Calculated properties

Formula	Space group	Case	Theory	Remark	Result
InNbP2Cl2	No. 10	on the lattice of InNbP2Br2	vdW-DF-C09	doubtful	density of states within about 0.2 eV of the Fermi level 0.470 states/eV per atom
Cd2Fe2OF6	No. 227	-	r2SCAN meta-GGA	-	magnetic moment 0.00 μB per atom